## amorphous Ga2O3, O atom (neighbours Ga at 1.93 Å (which has 6 O), Ga at 1.95 Å (5 O), Ga at 1.96 Å (5 O), Ga at 2.04 Å (4 O); 4.39 Å from the defect) at an O vacancy holding one H (charge 0; as H on metal; the missing O was bonded to 3 Ga; nearest metals Ga at 1.8 Å, Ga at 2.0 Å, Ga at 2.6 Å, Ga at 2.7 Å and Ga at 3.0 Å)
r²SCAN results
remark: not checked against measurements; a learned potential made the glass; it may ionize in a larger cell; this form is never the stable one in HSE06
A_iso(¹⁷O): -73.0 MHz
smallest-magnitude principal value of the ¹⁷O hyperfine tensor: -66.3 MHz
intermediate-magnitude principal component of the oxygen-17 hyperfine interaction: -66.4 MHz
principal ¹⁷O HFCC (largest in magnitude): -86.4 MHz

## amorphous-phase InGaZnO4, O atom (neighbours Zn at 1.89 Å (which has 3 O), In at 2.04 Å (6 O), In at 2.13 Å (5 O); 3.41 Å from the defect) at an O vacancy holding one H (charge 0; as H on metal; the missing O was bonded to 1 In, 1 Ga and 1 Zn; nearest metals In at 1.9 Å, Zn at 2.0 Å, Ga at 2.3 Å, In at 2.8 Å and In at 3.5 Å)
HSE06 on r²SCAN geometries results
remark: not checked against measurements; a learned potential made the glass; it may ionize in a larger cell; this form is never the stable one in HSE06
A_iso(¹⁷O): -58.5 MHz
smallest-magnitude principal value of the ¹⁷O hyperfine tensor: -50.6 MHz
intermediate-magnitude principal component of the oxygen-17 hyperfine interaction: -51.3 MHz
principal ¹⁷O HFCC (largest in magnitude): -73.7 MHz

## amorphous In-Ga-Zn oxide (In:Ga:Zn = 5:1:6), O atom (neighbours Zn at 1.91 Å (which has 4 O), Zn at 1.92 Å (3 O), In at 2.07 Å (5 O); 2.58 Å from the defect) at interstitial H (charge 0; as H on metal; nearest metals Zn at 1.7 Å, Zn at 1.8 Å, Ga at 2.9 Å, In at 3.0 Å and Zn at 3.1 Å)
r²SCAN results
remark: a learned potential made the glass; the structure isn't a minimum in HSE06; this form is never the stable one in HSE06
A_iso(¹⁷O): -15.9 MHz
smallest-magnitude principal value of the ¹⁷O hyperfine tensor: 1.1 MHz
intermediate-magnitude principal component of the oxygen-17 hyperfine interaction: 1.2 MHz
principal ¹⁷O HFCC (largest in magnitude): -49.9 MHz

## a-Ga-Zn-O (cation ratio Ga:Zn = 2:1), O atom (neighbours Ga at 1.90 Å (which has 4 O), Ga at 1.90 Å (4 O), Ga at 1.95 Å (3 O); 2.99 Å from the defect) at an O vacancy (charge +1; the missing O was bonded to 2 Ga and 1 Zn; nearest metals Ga at 1.5 Å, Zn at 2.3 Å, Ga at 2.4 Å, Ga at 3.0 Å and Ga at 3.1 Å)
LAK on r²SCAN geometries results
remark: not checked against measurements; a learned potential made the glass; this form is never the stable one in HSE06
A_iso(¹⁷O): -78.1 MHz
smallest-magnitude principal value of the ¹⁷O hyperfine tensor: -68.2 MHz
intermediate-magnitude principal component of the oxygen-17 hyperfine interaction: -68.3 MHz
principal ¹⁷O HFCC (largest in magnitude): -97.9 MHz

## amorphous phase of In-Ga-Zn-O with 1:3:6 cation stoichiometry, O atom (neighbours Ga at 1.89 Å (which has 4 O), Ga at 1.90 Å (3 O), Zn at 2.22 Å (4 O), Zn at 2.32 Å (5 O); 2.78 Å from the defect) at an O vacancy (charge +1; the missing O was bonded to 2 Ga and 1 Zn; nearest metals Ga at 1.8 Å, Zn at 2.2 Å, Ga at 2.3 Å, Zn at 3.1 Å and Ga at 3.1 Å)
r²SCAN results
remark: not checked against measurements; a learned potential made the glass; it may ionize in a larger cell; this form is never the stable one in HSE06
A_iso(¹⁷O): -82.0 MHz
smallest-magnitude principal value of the ¹⁷O hyperfine tensor: -69.0 MHz
intermediate-magnitude principal component of the oxygen-17 hyperfine interaction: -70.0 MHz
principal ¹⁷O HFCC (largest in magnitude): -108 MHz

## amorphous phase of In-Ga-Zn-O with 5:1:3 cation stoichiometry, O atom (neighbours Zn at 1.95 Å (which has 4 O), Zn at 2.08 Å (5 O), In at 2.20 Å (5 O), In at 2.22 Å (6 O); 2.41 Å from the defect) at interstitial H (charge 0; as H on metal; nearest metals Zn at 1.8 Å, In at 2.0 Å, In at 2.7 Å, Zn at 2.9 Å and Zn at 3.6 Å)
r²SCAN results
remark: a learned potential made the glass; the structure isn't a minimum in HSE06; this form is never the stable one in HSE06
A_iso(¹⁷O): -44.0 MHz
smallest-magnitude principal value of the ¹⁷O hyperfine tensor: -16.0 MHz
intermediate-magnitude principal component of the oxygen-17 hyperfine interaction: -16.0 MHz
principal ¹⁷O HFCC (largest in magnitude): -99.0 MHz

## a-Ga-Zn-O (cation ratio Ga:Zn = 5:1), O atom (neighbours Ga at 1.86 Å (which has 3 O), Ga at 1.88 Å (4 O), Zn at 1.97 Å (4 O); 2.98 Å from the defect) at an O vacancy (charge +1; the missing O was bonded to 2 Ga and 1 Zn; nearest metals Ga at 1.5 Å, Zn at 2.3 Å, Ga at 2.4 Å, Ga at 3.0 Å and Zn at 3.5 Å)
LAK on r²SCAN geometries results
remark: not checked against measurements; a learned potential made the glass; this form is never the stable one in HSE06
A_iso(¹⁷O): -57.2 MHz
smallest-magnitude principal value of the ¹⁷O hyperfine tensor: -49.0 MHz
intermediate-magnitude principal component of the oxygen-17 hyperfine interaction: -49.3 MHz
principal ¹⁷O HFCC (largest in magnitude): -73.3 MHz

## amorphous In-Ga-Zn oxide (In:Ga:Zn = 2:1:1), O atom (neighbours Ga at 1.81 Å (which has 3 O), In at 2.11 Å (5 O), In at 2.16 Å (7 O); 2.25 Å from the defect) at an O vacancy holding one H (charge 0; as H on metal; the missing O was bonded to 3 In and 1 Ga; nearest metals In at 1.8 Å, In at 2.4 Å, Ga at 2.5 Å, In at 3.5 Å and In at 3.6 Å)
HSE06 on r²SCAN geometries results
remark: not checked against measurements; a learned potential made the glass; this form is never the stable one in HSE06
A_iso(¹⁷O): -37.8 MHz
smallest-magnitude principal value of the ¹⁷O hyperfine tensor: -21.2 MHz
intermediate-magnitude principal component of the oxygen-17 hyperfine interaction: -22.3 MHz
principal ¹⁷O HFCC (largest in magnitude): -70.0 MHz

## amorphous In-Ga oxide (In:Ga = 1:1), O atom (neighbours Ga at 1.82 Å (which has 4 O), Ga at 1.90 Å (3 O), In at 2.14 Å (4 O); 2.92 Å from the defect) at an O vacancy (charge +1; the missing O was bonded to 3 Ga; nearest metals Ga at 1.9 Å, Ga at 2.1 Å, Ga at 2.3 Å, Ga at 3.3 Å and In at 3.4 Å)
HSE06 on r²SCAN geometries results
remark: not checked against measurements; a learned potential made the glass; the structure isn't a minimum in HSE06; it may ionize in a larger cell; this form is never the stable one in HSE06
A_iso(¹⁷O): -72.2 MHz
smallest-magnitude principal value of the ¹⁷O hyperfine tensor: -64.1 MHz
intermediate-magnitude principal component of the oxygen-17 hyperfine interaction: -64.5 MHz
principal ¹⁷O HFCC (largest in magnitude): -88.0 MHz

## a-Ga-Zn-O (cation ratio Ga:Zn = 1:1), O atom (neighbours Ga at 1.84 Å (which has 4 O), Ga at 1.84 Å (4 O), Zn at 2.03 Å (4 O); 2.49 Å from the defect) at interstitial H (charge 0; as H on metal; nearest metals Zn at 1.7 Å, Zn at 1.8 Å, Ga at 3.2 Å, Ga at 3.3 Å and Ga at 3.3 Å)
r²SCAN results
remark: a learned potential made the glass; the structure isn't a minimum in HSE06; this form is never the stable one in HSE06
A_iso(¹⁷O): -31.6 MHz
smallest-magnitude principal value of the ¹⁷O hyperfine tensor: -19.7 MHz
intermediate-magnitude principal component of the oxygen-17 hyperfine interaction: -19.8 MHz
principal ¹⁷O HFCC (largest in magnitude): -55.4 MHz

## amorphous phase of In-Ga-Zn-O with 2:3:1 cation stoichiometry, O atom (neighbours Ga at 1.85 Å (which has 4 O), Ga at 1.88 Å (3 O), In at 2.12 Å (5 O); 3.18 Å from the defect) at an O vacancy (charge +1; the missing O was bonded to 2 Ga and 1 Zn; nearest metals Ga at 1.8 Å, Zn at 2.1 Å, Ga at 2.2 Å, Zn at 2.8 Å and Ga at 3.2 Å)
LAK on r²SCAN geometries results
remark: not checked against measurements; a learned potential made the glass; it may ionize in a larger cell; this form is never the stable one in HSE06
A_iso(¹⁷O): -90.0 MHz
smallest-magnitude principal value of the ¹⁷O hyperfine tensor: -82.0 MHz
intermediate-magnitude principal component of the oxygen-17 hyperfine interaction: -82.0 MHz
principal ¹⁷O HFCC (largest in magnitude): -107 MHz

## amorphous phase of In-Ga-Zn-O with 1:1:4 cation stoichiometry, O atom (neighbours Zn at 1.91 Å (which has 5 O), Zn at 1.96 Å (4 O), In at 2.06 Å (5 O); 2.45 Å from the defect) at interstitial H (charge 0; as H on metal; nearest metals Zn at 1.7 Å, Zn at 2.0 Å, Zn at 3.0 Å, Zn at 3.2 Å and In at 3.3 Å)
LAK on r²SCAN geometries results
remark: a learned potential made the glass; the structure isn't a minimum in HSE06; this form is never the stable one in HSE06
A_iso(¹⁷O): -38.3 MHz
smallest-magnitude principal value of the ¹⁷O hyperfine tensor: -25.3 MHz
intermediate-magnitude principal component of the oxygen-17 hyperfine interaction: -25.4 MHz
principal ¹⁷O HFCC (largest in magnitude): -64.2 MHz

## a-In-Ga-O (cation ratio In:Ga = 1:5), O atom (neighbours Ga at 1.93 Å (which has 4 O), Ga at 2.17 Å (6 O), In at 2.19 Å (6 O), In at 2.36 Å (6 O); 2.62 Å from the defect) at an O vacancy holding two H (charge +1; as H2; the missing O was bonded to 3 Ga; nearest metals Ga at 2.2 Å, Ga at 2.2 Å, Ga at 2.5 Å, In at 3.5 Å and Ga at 3.7 Å)
r²SCAN results
remark: not checked against measurements; a learned potential made the glass; it may ionize in a larger cell; this form is never the stable one in HSE06
A_iso(¹⁷O): -45.7 MHz
smallest-magnitude principal value of the ¹⁷O hyperfine tensor: -37.4 MHz
intermediate-magnitude principal component of the oxygen-17 hyperfine interaction: -37.5 MHz
principal ¹⁷O HFCC (largest in magnitude): -62.0 MHz

## amorphous phase of In-Ga-Zn-O with 2:1:3 cation stoichiometry, O atom (neighbours Zn at 2.00 Å (which has 4 O), In at 2.07 Å (5 O), In at 2.18 Å (6 O), In at 2.20 Å (4 O); 2.6 Å from the defect) at an O vacancy (charge +1; the missing O was bonded to 2 In and 2 Zn; nearest metals Zn at 2.0 Å, In at 2.1 Å, In at 2.4 Å, Zn at 2.8 Å and In at 3.4 Å)
HSE06 on r²SCAN geometries results
remark: not checked against measurements; a learned potential made the glass; it may ionize in a larger cell; this form is never the stable one in HSE06
A_iso(¹⁷O): -68.8 MHz
smallest-magnitude principal value of the ¹⁷O hyperfine tensor: -58.9 MHz
intermediate-magnitude principal component of the oxygen-17 hyperfine interaction: -59.5 MHz
principal ¹⁷O HFCC (largest in magnitude): -88.1 MHz

## amorphous phase of In-Ga-Zn-O with 1:2:1 cation stoichiometry, O atom (neighbours Ga at 1.81 Å (which has 4 O), In at 2.18 Å (5 O), In at 2.18 Å (6 O); 2.78 Å from the defect) at an O vacancy (charge +1; the missing O was bonded to 1 In, 1 Ga and 1 Zn; nearest metals In at 1.9 Å, Zn at 2.0 Å, Ga at 2.7 Å, Zn at 3.4 Å and Ga at 3.5 Å)
HSE06 on r²SCAN geometries results
remark: not checked against measurements; a learned potential made the glass; it may ionize in a larger cell; this form is never the stable one in HSE06
A_iso(¹⁷O): -52.6 MHz
smallest-magnitude principal value of the ¹⁷O hyperfine tensor: -45.4 MHz
intermediate-magnitude principal component of the oxygen-17 hyperfine interaction: -45.4 MHz
principal ¹⁷O HFCC (largest in magnitude): -67.0 MHz

## a-Ga-Zn-O (cation ratio Ga:Zn = 1:2), O atom (neighbours Zn at 1.92 Å (which has 4 O), Zn at 1.96 Å (5 O), Zn at 1.97 Å (4 O), Ga at 2.21 Å (4 O); 2.95 Å from the defect) at an O vacancy (charge +1; the missing O was bonded to 1 Ga and 2 Zn; nearest metals Ga at 1.7 Å, Zn at 1.9 Å, Zn at 2.3 Å, Ga at 3.0 Å and Ga at 3.5 Å)
LAK on r²SCAN geometries results
remark: not checked against measurements; a learned potential made the glass; this form is never the stable one in HSE06
A_iso(¹⁷O): -56.5 MHz
smallest-magnitude principal value of the ¹⁷O hyperfine tensor: -45.8 MHz
intermediate-magnitude principal component of the oxygen-17 hyperfine interaction: -45.9 MHz
principal ¹⁷O HFCC (largest in magnitude): -77.8 MHz

## a-In-Ga-O (cation ratio In:Ga = 1:2), O atom (neighbours In at 2.15 Å (which has 6 O), In at 2.17 Å (6 O), In at 2.18 Å (5 O); 3.96 Å from the defect) at an O vacancy holding one H (charge 0; as H on metal; the missing O was bonded to 2 In and 1 Ga; nearest metals Ga at 1.6 Å, In at 2.2 Å, In at 2.7 Å, Ga at 3.1 Å and Ga at 3.4 Å)
LAK on r²SCAN geometries results
remark: not checked against measurements; a learned potential made the glass; this form is never the stable one in HSE06
A_iso(¹⁷O): -111 MHz
smallest-magnitude principal value of the ¹⁷O hyperfine tensor: -100 MHz
intermediate-magnitude principal component of the oxygen-17 hyperfine interaction: -101 MHz
principal ¹⁷O HFCC (largest in magnitude): -134 MHz

## amorphous In-Ga-Zn oxide (In:Ga:Zn = 1:4:1), O atom (neighbours Ga at 1.82 Å (which has 3 O), Ga at 1.85 Å (4 O), Zn at 2.10 Å (5 O); 3.15 Å from the defect) at an O vacancy (charge +1; the missing O was bonded to 3 Ga; nearest metals Ga at 1.7 Å, Ga at 1.9 Å, Ga at 2.6 Å, Zn at 3.4 Å and Ga at 3.4 Å)
LAK on r²SCAN geometries results
remark: not checked against measurements; a learned potential made the glass; this form is never the stable one in HSE06
A_iso(¹⁷O): -20.6 MHz
smallest-magnitude principal value of the ¹⁷O hyperfine tensor: -7.0 MHz
intermediate-magnitude principal component of the oxygen-17 hyperfine interaction: -7.3 MHz
principal ¹⁷O HFCC (largest in magnitude): -47.4 MHz

## amorphous In-Ga-Zn oxide (In:Ga:Zn = 4:2:3), O atom (neighbours Ga at 1.82 Å (which has 3 O), Zn at 1.93 Å (4 O), Zn at 1.93 Å (4 O); 2.76 Å from the defect) at an O vacancy (charge +1; the missing O was bonded to 1 In, 1 Ga and 1 Zn; nearest metals Ga at 1.7 Å, In at 2.3 Å, Zn at 2.4 Å, In at 2.9 Å and Zn at 3.2 Å)
LAK on r²SCAN geometries results
remark: not checked against measurements; a learned potential made the glass; it may ionize in a larger cell; this form is never the stable one in HSE06
A_iso(¹⁷O): -65.9 MHz
smallest-magnitude principal value of the ¹⁷O hyperfine tensor: -56.5 MHz
intermediate-magnitude principal component of the oxygen-17 hyperfine interaction: -56.7 MHz
principal ¹⁷O HFCC (largest in magnitude): -84.4 MHz

## amorphous In-Ga-Zn oxide (In:Ga:Zn = 1:3:2), O atom (neighbours Ga at 1.88 Å (which has 4 O), Zn at 1.95 Å (4 O), Zn at 2.13 Å (5 O), Zn at 2.25 Å (5 O); 2.31 Å from the defect) at interstitial H (charge 0; as H on metal; nearest metals Zn at 1.7 Å, Ga at 2.8 Å, Ga at 2.8 Å, Zn at 3.0 Å and Zn at 3.1 Å)
HSE06 on r²SCAN geometries results
remark: a learned potential made the glass; the structure isn't a minimum in HSE06; this form is never the stable one in HSE06
A_iso(¹⁷O): -53.0 MHz
smallest-magnitude principal value of the ¹⁷O hyperfine tensor: -27.0 MHz
intermediate-magnitude principal component of the oxygen-17 hyperfine interaction: -27.0 MHz
principal ¹⁷O HFCC (largest in magnitude): -106 MHz

## amorphous phase of In-Ga-Zn-O with 1:1:2 cation stoichiometry, O atom (neighbours Ga at 1.82 Å (which has 3 O), Zn at 1.96 Å (4 O), In at 2.02 Å (4 O); 2.8 Å from the defect) at an O vacancy holding one H (charge 0; as H on metal; the missing O was bonded to 2 Ga and 1 Zn; nearest metals Ga at 1.9 Å, Zn at 2.5 Å, Ga at 2.7 Å, Zn at 3.1 Å and Zn at 3.2 Å)
HSE06 on r²SCAN geometries results
remark: not checked against measurements; a learned potential made the glass; this form is never the stable one in HSE06
A_iso(¹⁷O): -44.3 MHz
smallest-magnitude principal value of the ¹⁷O hyperfine tensor: -34.2 MHz
intermediate-magnitude principal component of the oxygen-17 hyperfine interaction: -34.8 MHz
principal ¹⁷O HFCC (largest in magnitude): -63.9 MHz

## amorphous Ga-Zn oxide (Ga:Zn = 1:5), O atom (neighbours Ga at 1.85 Å (which has 4 O), Zn at 1.90 Å (3 O), Zn at 1.98 Å (4 O); 3.45 Å from the defect) at an O vacancy holding one H (charge 0; as H on metal; the missing O was bonded to 4 Zn; nearest metals Zn at 1.9 Å, Zn at 1.9 Å, Zn at 1.9 Å, Zn at 2.7 Å and Zn at 2.9 Å)
HSE06 on r²SCAN geometries results
remark: not checked against measurements; a learned potential made the glass; it may ionize in a larger cell; this form is never the stable one in HSE06
A_iso(¹⁷O): -60.6 MHz
smallest-magnitude principal value of the ¹⁷O hyperfine tensor: -47.8 MHz
intermediate-magnitude principal component of the oxygen-17 hyperfine interaction: -48.3 MHz
principal ¹⁷O HFCC (largest in magnitude): -85.8 MHz